Compound	Space group	Case	Functional	Remark	Result
GeAs2Te4	R-3m, #166	-1.2% biaxial strain in the (0001) plane	r2SCAN+rVV10	-	E_strained − E_unstrained 2.499 meV/atom; mean biaxial stress (tension positive) -1.229 GPa
MgGeP2O8	C2/m	+1% uniaxial strain along [001]	r2SCAN-L	-	E_strained − E_unstrained 0.219 meV/atom; uniaxial stress (tension positive) 1.159 GPa
SiGeO4	Cc, #9	+1.6% biaxial strain in the (001) plane, other dimensions held	PET-OMat-S (machine-learned potential)	-	E_strained − E_unstrained 2.024 meV/atom; mean biaxial stress (tension positive) 1.227 GPa
Ga3InP3As	R3m, #160	-1.5% biaxial strain in the (0001) plane, other dimensions held	MS0	doubtful: the differences between the cells may be largely numerical noise or rounding	E_strained − E_unstrained 4.619 meV/atom